DFT results

Calculations on Cu$_4$YCa (Imm2, No. 44) with r2SCAN meta-GGA (remark: metallic, and in good metals electrons carry most of the heat) yield a B/G ratio of 2.92, a longitudinal sound velocity of 4.28 km s⁻¹, a sound velocity v$_T$ (shear mode) of 2.08 km s⁻¹, a v$_m$ of 2.33 km s⁻¹, a θ$_D$ of 266 K and a minimal lattice thermal conductivity (k$_{min}$) of 0.69 W m-1 K-1. With r2SCAN meta-GGA, we obtain for Al$_5$Sr$_2$Ba (P6$_3$/mmc, No. 194) (remark: metallic, and in good metals electrons carry most of the heat) a B/G ratio of 1.39, a longitudinal sound velocity of 4.87 km s⁻¹, a sound velocity v$_T$ (shear mode) of 2.95 km s⁻¹, a v$_m$ of 3.26 km s⁻¹, a θ$_D$ of 323 K and a minimal lattice thermal conductivity (k$_{min}$) of 0.66 W m-1 K-1. With r2SCAN meta-GGA, we obtain for HfSc$_5$C$_4$ (C2/m, No. 12) (remark: metallic, and in good metals electrons carry most of the heat) a B/G ratio of 1.36, a longitudinal sound velocity of 7.00 km s⁻¹, a sound velocity v$_T$ (shear mode) of 4.27 km s⁻¹, a v$_m$ of 4.71 km s⁻¹, a θ$_D$ of 562 K and a minimal lattice thermal conductivity (k$_{min}$) of 1.4 W m-1 K-1. Calculations on LiCaBO3 (Pbca) with r2SCAN meta-GGA yield a B/G ratio of 1.90, a longitudinal sound velocity of 7.44 km s⁻¹, a sound velocity v$_T$ (shear mode) of 4.14 km s⁻¹, a v$_m$ of 4.61 km s⁻¹, a θ$_D$ of 631 K and a minimal lattice thermal conductivity (k$_{min}$) of 1.8 W m-1 K-1. With r2SCAN+rVV10, we obtain for orthorhombic Sb$_2$Se$_3$ a B/G ratio of 1.89, a longitudinal sound velocity of 2.81 km s⁻¹, a sound velocity v$_T$ (shear mode) of 1.57 km s⁻¹, a v$_m$ of 1.74 km s⁻¹, a θ$_D$ of 171 K and a minimal lattice thermal conductivity (k$_{min}$) of 0.36 W m-1 K-1. Experiment gives it a Debye temperature of 240 K (80 K). Calculations on TaV3C (Pnma) with r2SCAN meta-GGA (remark: metallic, and in good metals electrons carry most of the heat) yield a B/G ratio of 1.81, a longitudinal sound velocity of 6.73 km s⁻¹, a sound velocity v$_T$ (shear mode) of 3.80 km s⁻¹, a v$_m$ of 4.22 km s⁻¹, a θ$_D$ of 547 K and a minimal lattice thermal conductivity (k$_{min}$) of 1.5 W m-1 K-1. Calculations on CaMg3Au4 (P4/mmm) with r2SCAN meta-GGA (remark: metallic, and in good metals electrons carry most of the heat) yield a B/G ratio of 2.77, a longitudinal sound velocity of 3.43 km s⁻¹, a sound velocity v$_T$ (shear mode) of 1.70 km s⁻¹, a v$_m$ of 1.90 km s⁻¹, a θ$_D$ of 212 K and a minimal lattice thermal conductivity (k$_{min}$) of 0.53 W m-1 K-1. Calculations on Ni3Rh4 (Cm) with r2SCAN meta-GGA (remark: metallic, and in good metals electrons carry most of the heat) yield a B/G ratio of 2.02, a longitudinal sound velocity of 5.88 km s⁻¹, a sound velocity v$_T$ (shear mode) of 3.21 km s⁻¹, a v$_m$ of 3.58 km s⁻¹, a θ$_D$ of 458 K and a minimal lattice thermal conductivity (k$_{min}$) of 1.3 W m-1 K-1. With r2SCAN+rVV10, we obtain for RhCaSr$_3$ (C222$_1$, No. 20) (remark: metallic, and in good metals electrons carry most of the heat) a B/G ratio of 1.77, a longitudinal sound velocity of 3.07 km s⁻¹, a sound velocity v$_T$ (shear mode) of 1.74 km s⁻¹, a v$_m$ of 1.94 km s⁻¹, a θ$_D$ of 167 K and a minimal lattice thermal conductivity (k$_{min}$) of 0.30 W m-1 K-1. With r2SCAN meta-GGA, we obtain for PdCoSb$_4$ (P2/m, No. 10) (remark: metallic, and in good metals electrons carry most of the heat) a B/G ratio of 2.08, a longitudinal sound velocity of 4.47 km s⁻¹, a sound velocity v$_T$ (shear mode) of 2.42 km s⁻¹, a v$_m$ of 2.70 km s⁻¹, a θ$_D$ of 287 K and a minimal lattice thermal conductivity (k$_{min}$) of 0.66 W m-1 K-1. With r2SCAN meta-GGA, we obtain for Zn$_4$Ag$_2$Sc$_3$ (C2/m, No. 12) (remark: metallic, and in good metals electrons carry most of the heat) a B/G ratio of 1.97, a longitudinal sound velocity of 4.78 km s⁻¹, a sound velocity v$_T$ (shear mode) of 2.63 km s⁻¹, a v$_m$ of 2.93 km s⁻¹, a θ$_D$ of 335 K and a minimal lattice thermal conductivity (k$_{min}$) of 0.82 W m-1 K-1. With r2SCAN meta-GGA, we obtain for tetragonal Y2MnIr4Ga3 (P-4m2, tetragonal) (remark: metallic, and in good metals electrons carry most of the heat) a B/G ratio of 4.52, a longitudinal sound velocity of 4.17 km s⁻¹, a sound velocity v$_T$ (shear mode) of 1.72 km s⁻¹, a v$_m$ of 1.95 km s⁻¹, a θ$_D$ of 222 K and a minimal lattice thermal conductivity (k$_{min}$) of 0.62 W m-1 K-1. Calculations on hexagonal SmCo3B2 (P6/mmm, hexagonal) with r2SCAN meta-GGA (remark: metallic, and in good metals electrons carry most of the heat) yield a B/G ratio of 1.52, a longitudinal sound velocity of 6.55 km s⁻¹, a sound velocity v$_T$ (shear mode) of 3.88 km s⁻¹, a v$_m$ of 4.30 km s⁻¹, a θ$_D$ of 575 K and a minimal lattice thermal conductivity (k$_{min}$) of 1.6 W m-1 K-1. With r2SCAN+rVV10, we obtain for LaSbS (P4/nmm, No. 129) (remark: metallic, and in good metals electrons carry most of the heat) a B/G ratio of 1.63, a longitudinal sound velocity of 4.66 km s⁻¹, a sound velocity v$_T$ (shear mode) of 2.70 km s⁻¹, a v$_m$ of 3.00 km s⁻¹, a θ$_D$ of 300 K and a minimal lattice thermal conductivity (k$_{min}$) of 0.63 W m-1 K-1. Calculations on ordered Zr$_{0.5}$Ti$_{2.5}$Zn$_2$ (P4/mmm, No. 123) with r2SCAN meta-GGA (remark: metallic, and in good metals electrons carry most of the heat) yield a B/G ratio of 2.03, a longitudinal sound velocity of 5.71 km s⁻¹, a sound velocity v$_T$ (shear mode) of 3.11 km s⁻¹, a v$_m$ of 3.47 km s⁻¹, a θ$_D$ of 407 K and a minimal lattice thermal conductivity (k$_{min}$) of 1.0 W m-1 K-1. Calculations on Mg12RuZn6 (R-3) with r2SCAN meta-GGA (remark: metallic, and in good metals electrons carry most of the heat) yield a B/G ratio of 2.04, a longitudinal sound velocity of 4.91 km s⁻¹, a sound velocity v$_T$ (shear mode) of 2.67 km s⁻¹, a v$_m$ of 2.98 km s⁻¹, a θ$_D$ of 334 K and a minimal lattice thermal conductivity (k$_{min}$) of 0.81 W m-1 K-1. Calculations on MnTi$_2$B$_2$ (P4/mbm, No. 127) with r2SCAN meta-GGA (remark: metallic, and in good metals electrons carry most of the heat) yield a B/G ratio of 1.22, a longitudinal sound velocity of 9.50 km s⁻¹, a sound velocity v$_T$ (shear mode) of 5.95 km s⁻¹, a v$_m$ of 6.56 km s⁻¹, a θ$_D$ of 896 K and a minimal lattice thermal conductivity (k$_{min}$) of 2.5 W m-1 K-1. With r2SCAN meta-GGA, we obtain for In$_3$PtRhTi$_3$ (P$\bar{6}$, No. 174) (remark: metallic, and in good metals electrons carry most of the heat) a B/G ratio of 2.23, a longitudinal sound velocity of 4.83 km s⁻¹, a sound velocity v$_T$ (shear mode) of 2.56 km s⁻¹, a v$_m$ of 2.86 km s⁻¹, a θ$_D$ of 326 K and a minimal lattice thermal conductivity (k$_{min}$) of 0.81 W m-1 K-1. With r2SCAN meta-GGA, we obtain for In$_3$RhMg$_3$ (P6$_3$/mmc, No. 194) (remark: metallic, and in good metals electrons carry most of the heat) a B/G ratio of 2.17, a longitudinal sound velocity of 3.81 km s⁻¹, a sound velocity v$_T$ (shear mode) of 2.04 km s⁻¹, a v$_m$ of 2.27 km s⁻¹, a θ$_D$ of 246 K and a minimal lattice thermal conductivity (k$_{min}$) of 0.58 W m-1 K-1. With r2SCAN meta-GGA, we obtain for MoHfN$_2$ (Pnma, No. 62) (remark: metallic, and in good metals electrons carry most of the heat) a B/G ratio of 1.76, a longitudinal sound velocity of 6.82 km s⁻¹, a sound velocity v$_T$ (shear mode) of 3.88 km s⁻¹, a v$_m$ of 4.31 km s⁻¹, a θ$_D$ of 580 K and a minimal lattice thermal conductivity (k$_{min}$) of 1.7 W m-1 K-1. With r2SCAN+rVV10, we obtain for SnGaCuSe$_4$ (I$\bar{4}$, No. 82) a B/G ratio of 1.76, a longitudinal sound velocity of 3.69 km s⁻¹, a sound velocity v$_T$ (shear mode) of 2.10 km s⁻¹, a v$_m$ of 2.34 km s⁻¹, a θ$_D$ of 239 K and a minimal lattice thermal conductivity (k$_{min}$) of 0.52 W m-1 K-1. Calculations on Pt$_5$YGe$_2$ (Immm, No. 71) with r2SCAN meta-GGA (remark: metallic, and in good metals electrons carry most of the heat) yield a B/G ratio of 3.30, a longitudinal sound velocity of 4.11 km s⁻¹, a sound velocity v$_T$ (shear mode) of 1.91 km s⁻¹, a v$_m$ of 2.15 km s⁻¹, a θ$_D$ of 248 K and a minimal lattice thermal conductivity (k$_{min}$) of 0.66 W m-1 K-1. Calculations on Ni$_5$ScP (P4/mmm, No. 123) with r2SCAN meta-GGA (remark: metallic, and in good metals electrons carry most of the heat) yield a B/G ratio of 2.37, a longitudinal sound velocity of 6.21 km s⁻¹, a sound velocity v$_T$ (shear mode) of 3.22 km s⁻¹, a v$_m$ of 3.61 km s⁻¹, a θ$_D$ of 469 K and a minimal lattice thermal conductivity (k$_{min}$) of 1.3 W m-1 K-1. With r2SCAN meta-GGA, we obtain for V$_3$RhS$_6$ (P$\bar{1}$, No. 2) a B/G ratio of 1.40, a longitudinal sound velocity of 5.96 km s⁻¹, a sound velocity v$_T$ (shear mode) of 3.60 km s⁻¹, a v$_m$ of 3.98 km s⁻¹, a θ$_D$ of 464 K and a minimal lattice thermal conductivity (k$_{min}$) of 1.1 W m-1 K-1. With r2SCAN meta-GGA, we obtain for monoclinic CuMo2SbO8 (C2/c, monoclinic) a B/G ratio of 1.83, a longitudinal sound velocity of 4.75 km s⁻¹, a sound velocity v$_T$ (shear mode) of 2.67 km s⁻¹, a v$_m$ of 2.97 km s⁻¹, a θ$_D$ of 384 K and a minimal lattice thermal conductivity (k$_{min}$) of 1.1 W m-1 K-1. Calculations on Al$_2$Au$_4$Mg (P6$_3$/mmc, No. 194) with r2SCAN meta-GGA (remark: metallic, and in good metals electrons carry most of the heat) yield a B/G ratio of 4.91, a longitudinal sound velocity of 3.60 km s⁻¹, a sound velocity v$_T$ (shear mode) of 1.44 km s⁻¹, a v$_m$ of 1.63 km s⁻¹, a θ$_D$ of 189 K and a minimal lattice thermal conductivity (k$_{min}$) of 0.55 W m-1 K-1. With r2SCAN meta-GGA, we obtain for AuScY$_2$N (P4/mmm, No. 123) (remark: metallic, and in good metals electrons carry most of the heat) a B/G ratio of 1.58, a longitudinal sound velocity of 5.23 km s⁻¹, a sound velocity v$_T$ (shear mode) of 3.07 km s⁻¹, a v$_m$ of 3.40 km s⁻¹, a θ$_D$ of 374 K and a minimal lattice thermal conductivity (k$_{min}$) of 0.86 W m-1 K-1. Calculations on Ga$_4$CuIrSr$_2$ (Amm2, No. 38) with r2SCAN meta-GGA (remark: metallic, and in good metals electrons carry most of the heat) yield a B/G ratio of 1.94, a longitudinal sound velocity of 3.87 km s⁻¹, a sound velocity v$_T$ (shear mode) of 2.14 km s⁻¹, a v$_m$ of 2.39 km s⁻¹, a θ$_D$ of 257 K and a minimal lattice thermal conductivity (k$_{min}$) of 0.60 W m-1 K-1. With r2SCAN+rVV10, we obtain for ZnCaBa (Cmcm, No. 63) (remark: metallic, and in good metals electrons carry most of the heat) a B/G ratio of 1.63, a longitudinal sound velocity of 2.95 km s⁻¹, a sound velocity v$_T$ (shear mode) of 1.71 km s⁻¹, a v$_m$ of 1.90 km s⁻¹, a θ$_D$ of 168 K and a minimal lattice thermal conductivity (k$_{min}$) of 0.31 W m-1 K-1. With r2SCAN+rVV10, we obtain for NH$_4$VO$_2$(SO$_4$)·3H$_2$O (P2$_1$, No. 4) a B/G ratio of 1.70, a longitudinal sound velocity of 5.50 km s⁻¹, a sound velocity v$_T$ (shear mode) of 3.16 km s⁻¹, a v$_m$ of 3.51 km s⁻¹, a θ$_D$ of 511 K and a minimal lattice thermal conductivity (k$_{min}$) of 1.6 W m-1 K-1. With r2SCAN meta-GGA, we obtain for ordered Sr$_{0.5}$Ca$_{0.5}$Au$_2$ (P6/mmm, No. 191) (remark: metallic, and in good metals electrons carry most of the heat) a B/G ratio of 3.68, a longitudinal sound velocity of 2.87 km s⁻¹, a sound velocity v$_T$ (shear mode) of 1.28 km s⁻¹, a v$_m$ of 1.45 km s⁻¹, a θ$_D$ of 149 K and a minimal lattice thermal conductivity (k$_{min}$) of 0.36 W m-1 K-1. With r2SCAN meta-GGA, we obtain for IrCr$_4$Mo (F$\bar{4}$3m, No. 216) (remark: metallic, and in good metals electrons carry most of the heat) a B/G ratio of 2.52, a longitudinal sound velocity of 5.98 km s⁻¹, a sound velocity v$_T$ (shear mode) of 3.05 km s⁻¹, a v$_m$ of 3.41 km s⁻¹, a θ$_D$ of 438 K and a minimal lattice thermal conductivity (k$_{min}$) of 1.2 W m-1 K-1.